Compound  Symmetry  Case  Method  Remark  Result
GaN  P63mc  Mg on Ga's site at the threading edge (a-type) dislocation, Burgers vector 1/3⟨11-20⟩, line along [0001], glide plane (1-100), core structure: 5/7 ring, one defect per 10.4 Å of line  DFT (r2SCAN)  not checked against measurements  core-site defect level (0/-1) above bulk E_v 1.29 eV; ε(0/-1) − E_VBM in the bulk 0.07 eV
silicon carbide (SiC)  No. 186  substitutional O on the C site at the Si core of the basal 30° Shockley partial dislocation, 4H polytype, Burgers vector 1/3⟨1-100⟩, line along ⟨11-20⟩, glide plane (0001), core structure: glide set, with its core atoms paired along the line, one defect per 12.3 Å of line  DFT (r2SCAN)  not checked against measurements  core-site defect level (+2/+1) above bulk E_v 1.16 eV; core-site defect level (+1/0) above bulk E_v 1.29 eV; ε(+2/+1) − E_VBM in the bulk 1.70 eV; ε(+1/0) − E_VBM in the bulk 1.97 eV
gallium arsenide (GaAs)  No. 216  O substituting for As at the Ga core of a 90° Shockley partial, Burgers vector 1/6⟨112⟩, line along ⟨110⟩, glide plane (111), core structure: glide set, with the double-period reconstruction, one defect per 16.0 Å of line  DFT (r2SCAN)  not checked against measurements; includes the potential of a charged line, which depends on the cell  core-site defect level (+1/-1) above bulk E_v 0.75 eV
silicon (Si)  No. 227  silicon vacancy at the pure-edge Lomer dislocation, Burgers vector 1/2⟨110⟩, line along ⟨110⟩, glide plane (001), core structure: 5/7 ring, one defect per 15.4 Å of line  DFT (r2SCAN)  not checked against measurements; the crystal between the cell's cores is strongly sheared  ε(+1/0) − E_VBM in the bulk 0.03 eV; ε(0/-1) − E_VBM in the bulk 0.56 eV; ε(-1/-2) − E_VBM in the bulk 0.70 eV
gallium phosphide (GaP)  No. 216  Zn_Ga at the Ga core of the 90° Shockley partial dislocation, Burgers vector 1/6⟨112⟩, line along ⟨110⟩, glide plane (111), core structure: glide set, with the double-period reconstruction, one defect per 15.4 Å of line  DFT (r2SCAN)  not checked against measurements; includes the potential of a charged line, which depends on the cell  core-site defect level (+1/-1) above bulk E_v 0.91 eV
carbon (C)  No. 227  C-site B impurity at the 90-degree Shockley partial dislocation, Burgers vector 1/6⟨112⟩, line along ⟨110⟩, glide plane (111), core structure: glide set, with the double-period reconstruction, one defect per 10.1 Å of line  DFT (r2SCAN)  not checked against measurements  core-site defect level (0/-1) above bulk E_v 0.09 eV
indium phosphide (InP)  No. 216  In substituting for P at the P-core 60° perfect dislocation, Burgers vector 1/2⟨110⟩, line along ⟨110⟩, glide plane (111), core structure: glide set, with a 5/7 ring and a single period, one defect per 16.7 Å of line  DFT (r2SCAN)  not checked against measurements  ε(+1/0) − E_VBM in the bulk 0.49 eV; ε(0/-1) − E_VBM in the bulk 0.75 eV
aluminum nitride (AlN)  No. 186  H interstitial at a perfect basal screw dislocation, Burgers vector 1/3⟨11-20⟩, line along ⟨11-20⟩, core structure: shuffle set, in the middle of a six-membered ring, one defect per 12.4 Å of line  DFT (r2SCAN)  not checked against measurements  core-site defect level (+1/-1) above bulk E_v 3.07 eV; ε(+1/-1) − E_VBM in the bulk 2.63 eV